First-principles data

BiSb$_{3}$Te$_{6}$, substitutional chlorine impurity at the tellurium site (site 2 of 6) in a sheet, on 1 of 12 sublattice sites / RPBE (remark: doubtful) / vacuum work function 4.07 eV
TiS$_{2}$ (titanium sulfide) [P$\bar{3}$m1], sheet, N = 2 layers / LDA / vacuum work function 6.07 eV
ordered HfTe$_{1.5}$S$_{1.5}$, sheet / BLYP (remark: doubtful) / vacuum work function 4.45 eV
beta-CoAl, (110) face, 12.0 Å thick film / PBEsol / vacuum work function 4.97 eV
EuGe2-type CaSi$_{2}$ [P$\bar{3}$m1], (11$\bar{2}$0) face, 7.7 Å thick film / PBE / vacuum work function 4.07 eV
GeSb$_{2}$Te$_{4}$ [R$\bar{3}$m], (10$\bar{1}$1) face, 7.3 Å thick film / PBEsol / vacuum work function 4.86 eV
alpha-MoSi2 [I4/mmm], (001) surface, 15.6 Å film / PBEsol / vacuum work function 4.49 eV; vs observed: MoSi2 (I4/mmm): work function 4.73 eV
Ti$_{2}$TaMo$_{3}$ intermetallic [Cmmm], (010) face, 4.6 Å thick film / PBEsol / vacuum work function 4.67 eV